Calculations on the V<sub>Hf</sub>-Nb<sub>Hf</sub> complex in monoclinic hafnium oxide [P2<sub>1</sub>/c] with PBE0 (remark: Nb_Hf–v_Hf can rearrange into a lower defect; v_Hf(-4) may not be converged) yield an association energy ((Nb<sub>Hf</sub>–V<sub>Hf</sub>)′′′ formed from Nb<sub>Hf</sub><sup>•</sup> + V<sub>Hf</sub>′′′′, isolated defects minus complex) of 1.42 eV.